First-principles data

Formula, Symmetry, Case, Functional, Vacuum work function [eV]
monoclinic Mn₂GeSi, No. 4, (101̄) surface plane, r2SCAN, 4.8